{"compound": "Ca₃SnSe₄", "space_group": "P4/mmm", "system": "(1 1 0) slab", "method": "r2SCAN+rVV10", "surface energy per unit area [J m-2]": 0.47}